Task: estimate the DFT (LDA) result for GeC3 in Imm2 (remark: doubtful: it includes the strain energy of another functional's geometry).
Answer: ΔE_mix vs. P63/mmc Ge and P63/mmc C 649.7 meV atom⁻¹

Task: estimate the DFT (LDA) result for 2H-germanium carbide (remark: doubtful: it includes the strain energy of another functional's geometry).
Answer: ΔE_mix vs. P63/mmc Ge and P63/mmc C 361.6 meV atom⁻¹